tetragonal Ti2Sr2AsSbOF2(1 0 0) surface in No. 107, 6.1 Å film
functional: r2SCAN
nearest-neighbor distance averaged over all atoms: 2.326 Å
geometric slab thickness excluding atomic radii: 4.299 Å
separation of the closest pair of atoms: 1.944 Å